Compound & Space group & System & Method & Result \\
\hline
Ba$_6$NO$_3$F$_2$ & C2/m, #12 & neutral V$_{\mathrm{Ba}}$ (site 2 of 2), 36-atom host supercell & r2SCAN+D4 & D(E) averaged from about 0.4 eV below to about 0.4 eV above E$_F$ 0.137 states/eV per atom \\
intermetallic Hf$_2$WCr$_3$ & R$\bar{3}$m, #166 & neutral Cr$_{\mathrm{Hf}}$, 24-atom host supercell & PBEsol & D(E) averaged from about 0.4 eV below to about 0.4 eV above E$_F$ 0.754 states/eV per atom; near-E$_F$ spin polarization 8.56 %; net magnetic moment of the simulation cell (spin only) 0.312 μ_B; highest spin moment of any atom 1.208 μ_B \\